## yttrium aluminum garnet (Y3Al5O12), magnesium on the aluminum site, Wyckoff 16a site with 6 O neighbours, mean distance 1.92 Å, chemical potentials set to the elemental phases
rev-vdW-DF2 with HSE06 band edges results
remark: not checked against measurements
formation energy for E_F in the middle of the band gap: 1.82 eV
most stable charge state with the Fermi level at midgap: -1 e

## cassiterite (SnO2), silver interstitial, μ_i = μ_i(pure element) for every species
r²SCAN with HSE06 band edges results
remark: a lower state may be missing; not checked against measurements
formation energy for E_F in the middle of the band gap: 3.22 eV
most stable charge state with the Fermi level at midgap: 2 e

## tausonite (SrTiO3), ruthenium on the titanium site, best-case growth conditions for incorporation, μ_Ru = 0 eV and μ_Ti = -6.88 eV with the elemental standard states as zero
r²SCAN with HSE06 band edges results
remark: not checked against measurements
formation energy for E_F in the middle of the band gap: -0.45 eV

## α-SnO (P4/nmm), Si on O's site, with the pure elements as reservoirs
HSE results
remark: an unsure finite-size correction; not checked against measurements
formation energy for E_F in the middle of the band gap: 6.54 eV
most stable charge state with the Fermi level at midgap: 0.00 e
formation energy at the VBM for charge state 0: 6.54 eV
formation energy at the VBM for charge state -2: 7.14 eV

## h-BN, palladium on the boron site, μ_i = μ_i(pure element) for every species
rev-vdW-DF2 with HSE06 band edges results
remark: not converged with the cell's size; not checked against measurements
formation energy for E_F in the middle of the band gap: 8.49 eV
most stable charge state with the Fermi level at midgap: 0.00 e

## α-AlF3 (R-3c), interstitial Zn, with the pure elements as reservoirs
HSE results
remark: a lower state may be missing; not checked against measurements
formation energy for E_F in the middle of the band gap: 2.06 eV
most stable charge state with the Fermi level at midgap: 2 e
formation energy at the VBM for charge state +2: -8.48 eV
formation energy at the VBM for charge state +1: -2.01 eV
formation energy at the VBM for charge state 0: 5.33 eV

## 3C-SiC (F-43m), K on Si's site, with the pure elements as reservoirs
HSE results
remark: not checked against measurements
formation energy for E_F in the middle of the band gap: 10.08 eV
most stable charge state with the Fermi level at midgap: 1 e
formation energy at the VBM for charge state +1: 8.97 eV
formation energy at the VBM for charge state 0: 10.35 eV
formation energy at the VBM for charge state -1: 12.17 eV

## α-Al2O3 (No. 167), boron on the oxygen site, μ_i = μ_i(pure element) for every species
rev-vdW-DF2 with HSE06 band edges results
remark: not checked against measurements
formation energy for E_F in the middle of the band gap: 10.60 eV
most stable charge state with the Fermi level at midgap: 2 e

## α-GeTe, tin on the tellurium site, μ_i = μ_i(pure element) for every species
r²SCAN+rVV10 with HSE06 band edges results
remark: not checked against measurements
formation energy for E_F in the middle of the band gap: 0.84 eV
most stable charge state with the Fermi level at midgap: -2 e

## HfSiO4 (I41/amd), B on Hf's site, with the pure elements as reservoirs
HSE results
remark: a hybrid suits this metal reservoir poorly; not checked against measurements
formation energy for E_F in the middle of the band gap: 8.14 eV
most stable charge state with the Fermi level at midgap: -1 e
formation energy at the VBM for charge state +3: 7.64 eV
formation energy at the VBM for charge state +2: 8.28 eV
formation energy at the VBM for charge state +1: 9.03 eV
formation energy at the VBM for charge state -1: 11.75 eV

## HfZrO4 (No. 4), germanium on the zirconium site, ordered alloy, elemental reference states for all atomic chemical potentials
HSE results
remark: a hybrid suits this metal reservoir poorly; not checked against measurements
formation energy for E_F in the middle of the band gap: 6.90 eV
most stable charge state with the Fermi level at midgap: 0.00 e
formation energy at the VBM for charge state +2: 4.89 eV
formation energy at the VBM for charge state 0: 6.90 eV
formation energy at the VBM for charge state -2: 14.69 eV

## ZnInGaO4 (No. 160), potassium on the indium site, μ_i = μ_i(pure element) for every species
HSE results
remark: not checked against measurements
formation energy for E_F in the middle of the band gap: 4.71 eV
most stable charge state with the Fermi level at midgap: -2 e
formation energy at the VBM for charge state 0: 6.54 eV
formation energy at the VBM for charge state -1: 6.76 eV
formation energy at the VBM for charge state -2: 7.75 eV